DFT results

## elementary step MoO₂I* → MoOI* + O* on O-covered Mo(110) with 6.2 preadsorbed O atoms per nm², 1.12 nm² cell
optB88-vdW//rev-vdW-DF2 results
remark: this method puts whole depositions too far uphill; the layer rearranges into a higher form than its reference, and a lower one may exist
reaction energy with each species adsorbed separately: -0.53 eV

## the reaction RuHF4* → RuF4* + H* on Al/Ru-terminated RuAl(110)
harmonic transition-state theory on r2SCAN+rVV10//rev-vdW-DF2 results
remark: the same calculation in rev-vdW-DF2 missed its lab check on barriers; the slab's lower magnetic state isn't used
base-10 logarithm of the forward reaction rate constant in s⁻¹ at 200 °C: 12.6
base-10 logarithm of the forward reaction rate constant in s⁻¹ at 300 °C: 12.8
base-10 logarithm of the forward reaction rate constant in s⁻¹ at 400 °C: 13.0